Ge₉Si (space group I4̄m2, no. 119) was studied in r²SCAN, where its directionally averaged hole effective mass (harmonic mean) equals 0.077 m_0.
GeO2 (space group C2221) was studied in GGA-PBE (remark: doubtful), where its directionally averaged hole effective mass (harmonic mean) equals 4.341 m_0.
nitratine (NaNO3) (space group R-3c) (at 6 GPa) was studied in GGA-PBEsol (remark: doubtful), where its directionally averaged hole effective mass (harmonic mean) equals 6.289 m_0.
ScAlN₂ (space group P3m1, no. 156) was studied in r²SCAN, where its directionally averaged hole effective mass (harmonic mean) equals 2.887 m_0.